Simulation summary

PBE gives the (110) surface of rocksalt TaC (14.3 Å thick) a density of states within about 0.2 eV of the Fermi level of 0.377 states/eV per atom.
r2SCAN predicts that the (010) surface of BaN2 [C2/c, no. 15] (8.7 Å thick) has a density of states within about 0.2 eV of the Fermi level of 0.545 states/eV per atom.
RPBE gives a film, in (001) orientation, of FeB (ca. 7 Å thick, outermost boron exchanged for phosphorus) a density of states within about 0.2 eV of the Fermi level of 0.619 states/eV per atom, a spin polarisation near the Fermi level of -36.78 % and a largest spin moment on one atom of 1.496 μB.
vdW-DF-cx gives the (110) surface of CoN [F-43m, no. 216] (7.5 Å thick) a density of states within about 0.2 eV of the Fermi level of 0.749 states/eV per atom.
PBE predicts that a film, in (100) orientation, of NbSiAs (ca. 10 Å thick, outermost arsenic exchanged for tin) has a density of states within about 0.2 eV of the Fermi level of 0.499 states/eV per atom.
optB88-vdW gives AuCuSn2 [Pnnm, no. 58] a density of states within about 0.2 eV of the Fermi level of 0.322 states/eV per atom.
LDA gives a two-dimensional crystal of VSn2SSe5 [Cm, no. 8] (layer count 2) a density of states within about 0.2 eV of the Fermi level of 0.298 states/eV per atom.
r2SCAN+rVV10 gives PtPdGeSi [Pmn2_1, no. 31] a density of states within about 0.2 eV of the Fermi level of 0.243 states/eV per atom.
PBEsol predicts that the (100) surface of W2MoGe2Si4 [Fmm2, no. 42] (9.2 Å thick) has a density of states within about 0.2 eV of the Fermi level of 0.562 states/eV per atom.
PBEsol predicts that the (11-20) surface of Ge3C [P-6m2, no. 187] (5.4 Å thick) has a density of states within about 0.2 eV of the Fermi level of 0.275 states/eV per atom.
r2SCAN gives the (001) surface of CoPd [C2/m, no. 12] (8.7 Å thick) a density of states within about 0.2 eV of the Fermi level of 0.786 states/eV per atom, a spin polarisation near the Fermi level of -66.40 % and a largest spin moment on one atom of 2.166 μB.
vdW-DF gives CoNi6 [C2/m, no. 12] a density of states within about 0.2 eV of the Fermi level of 1.306 states/eV per atom, a spin polarisation near the Fermi level of -76.27 % and a largest spin moment on one atom of 1.650 μB.